Computed values

[WC] trigonal Ag₂AuIn in P3m1, (112̄0)-oriented surface, t_film = 9.0 Å: work function = 4.18 eV
[DFT (PBEsol)] tetragonal CaNi₄Si₆ in I4̄2m, (0 0 1)-oriented surface, t_film = 4.2 Å: work function = 4.84 eV
[DFT (PBEsol)] tetragonal Nb₅W₂ in I4/mmm, (1 0 0)-oriented surface, t_film = 8.0 Å: work function = 3.87 eV
[BLYP] cubic Fr₂TaCl₆ in Fm3̄m, (1 1 1)-oriented surface, t_film = 18.0 Å: work function = 2.96 eV
[DFT (PBEsol)] tetragonal MnFe₃PtNi₃ in P4mm, (1 1 0)-oriented surface, t_film = 7.3 Å: work function = 4.77 eV
[DFT (PBEsol)] PtPd₂Te₆, (112̄0)-cut slab, approximately 10 Å in thickness, {10-10}-oriented in the parent hexagonal frame, selenium in place of the outermost tellurium: work function = 5.30 eV
[r2SCAN meta-GGA] orthorhombic Zr₂Pt₃Si₄ in Cmce, (1 1 0)-oriented surface, t_film = 7.6 Å: work function = 4.53 eV
[r2SCAN meta-GGA] Hf₃ZrTiSe₉Cl, two-dimensional (2D) nanosheet, distant pair: work function = 4.91 eV